| formula | theory | closest C separation at the energetically most favourable adsorption site [Å] | had at the global-minimum site (zero at the clean surface's outermost atom) [Å] | Bader charge at the lowest-energy site [e] | unsigned Hirshfeld spin moment of the adatom in its ground-state adsorption site [μB] |
|---|---|---|---|---|---|
| single Sb atom adsorbed on clean TiC(100) | r²SCAN+rVV10 | 2.34 | 1.96 | 0.27 | 0.00 |